crystal & symmetry & theory & mass per unit volume [g/cm³] \\
\hline
Ti8CO4 & P-4m2 & r²SCAN & 5.09 \\